We ran optB86b-vdW on r2SCAN geometries on beryllium impurity atoms dissolved in Hf (P6₃/mmc, No. 194) (remark: the same calculation in r2SCAN missed its lab check on differences between solutes) and found that its equilibrium vacancy-mechanism diffusion activation energy Q, measured from its lowest-energy site is 3.15 eV.
When sodium impurity atoms dissolved in Os (P6₃/mmc, No. 194) is calculated with PBEsol on r2SCAN geometries (remark: the same calculation in r2SCAN missed its lab check on differences between solutes), the equilibrium vacancy-mechanism diffusion activation energy Q, measured from its lowest-energy site is 6.08 eV.
We ran PBEsol on r2SCAN geometries on dissolved Ir in W (Pm-3n) (remark: the same calculation in r2SCAN missed its lab check on differences between solutes) and found that its equilibrium vacancy-mechanism diffusion activation energy Q, measured from its lowest-energy site is 6.85 eV.
We ran RPBE on r2SCAN geometries on cadmium impurity atoms dissolved in Zr (P6₃/mmc, No. 194) (remark: the same calculation in r2SCAN missed its lab check on differences between solutes) and found that its equilibrium vacancy-mechanism diffusion activation energy Q, measured from its lowest-energy site is 2.73 eV.
We ran PBEsol on r2SCAN geometries on osmium impurity atoms dissolved in Al (Fm3̄m, No. 225) (remark: the same calculation in r2SCAN missed its lab check on differences between solutes) and found that its equilibrium vacancy-mechanism diffusion activation energy Q, measured from its lowest-energy site is 2.85 eV.
When lanthanum impurity atoms dissolved in Re (P6₃/mmc, No. 194) is calculated with r²SCAN (remark: this method missed its lab check on differences between solutes; may not be converged with the cell's size; this route is in doubt), the equilibrium vacancy-mechanism diffusion activation energy Q, measured from its lowest-energy site is 3.86 eV.
We ran PBEsol on r2SCAN geometries on osmium impurity atoms dissolved in Au (Fm3̄m, No. 225) (remark: the same calculation in r2SCAN missed its lab check on differences between solutes; a moment differs between the k-meshes; this route is in doubt) and found that its equilibrium vacancy-mechanism diffusion activation energy Q, measured from its lowest-energy site is 2.46 eV.
We ran r²SCAN on osmium impurity atoms dissolved in Cu (Fm3̄m, No. 225) (remark: this method missed its lab check on differences between solutes) and found that its equilibrium vacancy-mechanism diffusion activation energy Q, measured from its lowest-energy site is 2.69 eV.